Crystal, Space group, System, Functional, Enthalpy of formation [eV atom⁻¹], measured
Ca2P2O7, C2/m, -, DFT-r2SCAN, -2.98, Ca2P2O7 (phase not stated): formation enthalpy -3336.7 kJ/mol (298 K)
HfNCl, P4/nmm, -, r²SCAN+rVV10, -1.95, -
IrGaGe, Cm, -, DFT-r2SCAN, -0.34, -
Na₇CdBC₅₇, P1, -, DFT-PBEsol, 0.02, -
baddeleyite-type NbON, P21/c, -, optB86b-vdW, -1.95, -
CsMgBr₃, P6₃/mmc, -, DFT-r2SCAN, -1.90, -
LaNi₂Rh₃H₆, P3m1, -, DFT-r2SCAN, -0.29, -
La₃ThPt₃, R-3c, -, DFT-r2SCAN, -1.13, -
Zr₃Cu₄Zn, Im-3m, -, DFT-r2SCAN, -0.05, -
PdAuSb₂, P-3m1, -, DFT-r2SCAN, -0.23, -
CaPb2Sn, P4/mmm, -, DFT-r2SCAN, -0.38, -
MgZn, Pmma, -, DFT-r2SCAN, -0.08, MgZn (phase not stated): formation enthalpy -17.6 kJ/mol
Cs₂TlBiF₆, R-3, -, r²SCAN+rVV10, -2.65, -
wolframite-type InNbO₄, -, -, DFT-r2SCAN, -2.51, -
NaBa₂TcH₆, Fm-3m, -, DFT-r2SCAN, -0.51, -
LiCu3Zn2, P-3m1, -, DFT-r2SCAN, -0.10, -
YbYSn4, Amm2, -, DFT-r2SCAN, -0.57, -
La2Th3Si3C, P63/mcm, -, r²SCAN+rVV10, -0.65, -
Ca2MgAg3, R-3m, -, DFT-PBEsol, -0.28, -
LaPt, R-3, NSP calculation, DFT-r2SCAN, -1.19, "LaPt (Cmcm): formation enthalpy -199 kJ/mol, or -1.03 eV/atom (298 K, high temperature calorimetry)"
LiNO₂, Imm2, -, r²SCAN+D4, -0.97, LiNO2 (phase not stated): formation enthalpy -372.4 kJ/mol (298 K)
SbNF8, P1, -, r²SCAN+D4, -1.66, -
Li₈Ca₃MgF₁₆, Pmm2, -, DFT-r2SCAN, -3.56, -
BaCr2As2, I4/mmm, -, DFT-r2SCAN, -0.74, -
HfTe6Cl6, Pbcm, -, r²SCAN+rVV10, -1.01, -
Li₄Pb₇, Immm, -, DFT-PBE, -0.16, -
KGaGe, P6₃/mmc, -, DFT-r2SCAN, -0.29, -
ScBe₂H, P-6m2, -, DFT-r2SCAN, -0.15, -
Sc6N2H7, P-31m, -, DFT-r2SCAN, -1.08, -
BaNiS2, P4/nmm, -, r²SCAN+rVV10, -1.46, -
KTaW₂O₉, P3m1, -, DFT-r2SCAN, -2.53, -
Hg₂HfCl₆, P-1, -, rev-vdW-DF2, -1.37, -